Calculated properties

r2SCAN+rVV10 gives the band of the N-H stretch of NH bonded to three Ru (one mode per cell) at the reacting site after the step NH2* → NH* + H* (earlier: NH2 is adsorbed alone) on clean Ru(0001) surface (1.0 nm² surface cell) (remark: the product may have lower forms) an average length of the stretching bonds of 1.019 Å and a bond-projected interatomic force constant in Cartesian coordinates of 40.2 eV/Å².
rev-vdW-DF2 gives the band of the O-H stretch of hydrogen-bonded OH bonded to Si (the lower in wavenumber of 2 such; one mode per cell) at the reacting site before the step O-H* + (O)2Hf(C5H5)(NMe2)* → (O)3Hf(C5H5)* + HNMe2 (earlier: HfCp(NMe2)3 binds at O-H and loses NMe2 as HNMe2, then the grafted group loses NMe2 as HNMe2 to another O-H) on amorphous SiO2 with 4.1 OH per nm² (1.5 nm² cell) (remark: one small patch, and a learned potential made the glass) an average length of the stretching bonds of 0.993 Å.